First-principles data

Ti7Tl2Ga2B8 (Pmn21), (010) surface
functional: r2SCAN meta-GGA
surface formation energy: 0.67 J/m²

PtSnI6 (R-3), (10-11) surface
functional: r2SCAN+rVV10
surface formation energy: 0.24 J/m²

CuHgPS4 (Pna21), (100) surface
functional: r2SCAN meta-GGA
surface formation energy: 0.14 J/m²

(-111) In7GeCAs7S32 surface (P1)
functional: r2SCAN meta-GGA
surface formation energy: 0.34 J/m²